According to vdW-DF3-opt2, Ti2Rh2AsP (space group P-4m2) has a volume of 16.2 Å³/atom.
At the LDA level, the point defect P(O) (site 2 of 3) in orthorhombic Sr3Hf2O7 (space group #68) (substituted fraction x = 1/14) (remark: doubtful: it includes the strain energy of another functional's geometry) shows a substitution energy of 6.69 eV.
According to PBEsol, trigonal LaAuAs (space group #156) has a lattice constant a of 4.383 Å, a lattice constant c of 4.162 Å, a density of 9.853 g/cm³, a mean distance to the nearest neighbour of 2.757 Å and a shortest distance between two atoms of 2.550 Å.
According to rVV10, monoclinic Mo2S3Te (space group #10) has a volume of 20.5 Å³/atom.
According to HSEsol, tetragonal AgAlSe2(101) (space group #84) (17.2 Å thick film) (remark: doubtful: it includes the strain energy of another functional's geometry) has a surface energy of 0.35 J/m2.
According to r2SCAN, Zn substituting for C in Ag2CO3 (space group P21/m) (1 in 6) has a lattice constant a of 3.215 Å, a lattice constant b of 9.917 Å, a lattice constant c of 4.861 Å, a mean distance from the doped site to its 3 nearest neighbours of 1.875 Å and a change in volume per atom of 2.963 %.
At the HSE06 level, monoclinic Sr2Pt2Al3 (space group #12) shows a calculated band gap of 0.00 eV.
At the LDA level, the neutral point defect V(Cu) in tetragonal LaCuZnGa2 (space group #119) (supercell of 25 atoms) shows a density of states within about 0.4 eV of the Fermi level of 0.444 states/eV per atom.
According to rVV10, orthorhombic MoReSe4 (space group #59) has a calculated band gap of 0.00 eV.
According to HSE06, H substituting for O (site 2 of 3) in Ba2WO3F4 (space group Cc) (1 in 12) has a lattice constant a of 11.54 Å, a lattice constant b of 9.509 Å, a lattice constant c of 7.214 Å, a mean distance from the doped site to its nearest neighbour of 1.762 Å and a change in volume per atom of 0.126 %.
According to HSE06, the neutral point defect V(Mg) in monoclinic MgMnO2 (space group #12) (32-atom supercell, elemental reference states) (remark: doubtful: it includes the strain energy of another functional's geometry) has a defect formation energy of 4.12 eV.
According to optB88-vdW, Cs4Sb2O5 (space group Cm) has a volume of 27.2 Å³/atom.